Simulation summary

Q: What does r2SCAN meta-GGA give for tetragonal MgCdZn$_{2}$S$_{4}$ (I$\bar{4}$)?
A: The hole mass (harmonic mean over directions) is 0.472 m_e, the highest zone-centre vibration of the computed cell is 345.3 cm⁻¹ and the energy of mixing from CdZnS2 and MgZnS2 in the I-42d structure is 0.215 meV/atom.

Task: estimate the DFT (PBEsol) result for Cu2In (Cmcm) (at 8 GPa).
Answer: lowest optical phonon at the zone centre (negative if imaginary) 95.75 cm⁻¹